First-principles data

Sc3Sb2Te [P-3m1]; r2SCAN meta-GGA; stiffness matrix element C33: 107.1 GPa; stiffness matrix element C44: 54.22 GPa; isotropic Poisson ratio (VRH): 0.244; longitudinal wave velocity of the polycrystalline aggregate: 4.741 km s⁻¹; aggregate shear-wave velocity V_S: 2.758 km s⁻¹; Debye temperature (elastic): 309.4 K
Mo4Ti3Nb2 [P-3m1]; r2SCAN meta-GGA; stiffness matrix element C33: 279.1 GPa; stiffness matrix element C44: 59.44 GPa; isotropic Poisson ratio (VRH): 0.368; longitudinal wave velocity of the polycrystalline aggregate: 5.607 km s⁻¹; aggregate shear-wave velocity V_S: 2.559 km s⁻¹; Debye temperature (elastic): 338.4 K
Ta5Cr3 [P4/mmm]; GGA-PBEsol; stiffness matrix element C33: 348.9 GPa; stiffness matrix element C44: 35.65 GPa; isotropic Poisson ratio (VRH): 0.394; longitudinal wave velocity of the polycrystalline aggregate: 4.512 km s⁻¹; aggregate shear-wave velocity V_S: 1.888 km s⁻¹; Debye temperature (elastic): 256.6 K
KZnP [P-6m2]; BEEF-vdW; stiffness matrix element C33: 52.17 GPa; stiffness matrix element C44: 14.07 GPa; isotropic Poisson ratio (VRH): 0.218; longitudinal wave velocity of the polycrystalline aggregate: 4.877 km s⁻¹; aggregate shear-wave velocity V_S: 2.928 km s⁻¹; Debye temperature (elastic): 327.2 K
Xe [P63/mmc], at 1.5 GPa; BEEF-vdW; stiffness matrix element C33: 17.02 GPa; stiffness matrix element C44: 3.05 GPa; isotropic Poisson ratio (VRH): 0.332
W5Se2 [I4/mmm]; r²SCAN+D3(BJ); stiffness matrix element C33: 122.5 GPa; stiffness matrix element C44: 6.09 GPa; isotropic Poisson ratio (VRH): 0.337
ordered Zr1.5Ti0.5CIn [P3m1]; GGA-PBEsol; stiffness matrix element C33: 237.0 GPa; stiffness matrix element C44: 81.95 GPa; isotropic Poisson ratio (VRH): 0.214; longitudinal wave velocity of the polycrystalline aggregate: 6.009 km s⁻¹; aggregate shear-wave velocity V_S: 3.625 km s⁻¹; Debye temperature (elastic): 462.9 K
ordered AlP0.2Sb0.8 [I-4], external pressure of 3 GPa; r2SCAN meta-GGA; stiffness matrix element C33: 106.7 GPa; stiffness matrix element C44: 46.74 GPa; isotropic Poisson ratio (VRH): 0.291; longitudinal wave velocity of the polycrystalline aggregate: 5.437 km s⁻¹; aggregate shear-wave velocity V_S: 2.954 km s⁻¹; Debye temperature (elastic): 330.2 K